{"compound": "LaGaIn2O6", "space_group": "R3", "method": "MACE-MPA-0+D3(BJ) (machine-learned potential)", "lowest optical phonon at the zone centre (negative if imaginary) [cm⁻¹]": 114.2}
{"compound": "white tin (elemental tin)", "system": "ε_biax = +2% in the (001) plane, all other strains zero", "method": "PET-MAD-S 1.6 (machine-learned potential)", "lowest optical phonon at the zone centre (negative if imaginary) [cm⁻¹]": 37.24}